## tetragonal B$_{2}$MnRe$_{2}$ in #127, non-spin-polarized
r²SCAN results
atomic volume: 10 Å³/atom